r2SCAN meta-GGA gives Cd7 Sc1 in #63 an absorption of a small sphere in water (400 to 700 nm) of 11 μm²/μm³ and an absorption of a small sphere in water (700 to 1350 nm) of 3.6 μm²/μm³.